DFT results

r2SCAN+rVV10 gives HfCoPt$_2$ (P4/mmm) a magnetic moment of 0.25 μB/atom.
OFR2 predicts that CsCl-type cobalt monosilicide (under +4.5% shear between [001] and [110]) has a magnetic moment of 0.35 μB/atom.
PBEsol predicts that CdCo$_3$O$_4$ (R-3m) (remark: not the ground state) has a magnetic moment of 1.10 μB/atom.
HISS gives Ca$_2$Co$_3$Au (R-3m) (-1% (10-10) biaxial strain) a magnetic moment of 0.82 μB/atom.